| Formula | Space group | Case | Method | Work function Φ [eV] |
|---|---|---|---|---|
| Cu2NaSe2 | I4/mmm | (001)-oriented surface | PBE | 3.23 |
| B2 TiZn | Pm-3m | (211) surface | r2SCAN+rVV10 | 4.02 |
| AcPt2Pb2 | P21/m | (111) surface | r2SCAN | 3.83 |
| BaPb2Rh2 | I4/mmm | (001)-oriented surface | PBE | 2.35 |
| GeSnY | Cmcm | (041)-oriented surface | r2SCAN | 4.30 |
| Mo2N3Sr | C2/m | (001)-oriented surface | r2SCAN+rVV10 | 1.67 |
| Ge2ScY | Pmmn | (111)-oriented surface | r2SCAN | 3.90 |
| CaPdPtSi2 | I4mm | (100)-oriented surface | r2SCAN | 4.22 |